Calculated properties

crystal, space group, case, theory, strain energy [meV/atom], mean in-plane stress σ∥ (positive = tensile) [GPa]
monoclinic As1 Co1 P1, P2_1, "(001) biaxial strain, ε = -2.4%", PET-OMat-S (machine-learned potential), 18.83, -9.003
PbSnSSe, Pmm2, -0.75% biaxial strain in the (001) plane, DFT-PBE, 1.047, -0.693